DFT results

C3 Nb5 W1 (space group P3m1), neutral native C interstitial (Cᵢ), relative to the pure elements, supercell of 36 atoms
functional: r2SCAN meta-GGA
formation energy E_f: -1.02 eV